{"compound": "[Au(C2H3N3)2]+ in water", "system": "linear, singlet, ligand bound by 2 ring N, protonated at ring N ×2; ligand, in any protonation state: 1,2,4-triazole", "method": "ωB97M-V/SMD//B3LYP-D4 with no outer waters", "Wiberg bond order from Au to the ligand's ring N": 0.39}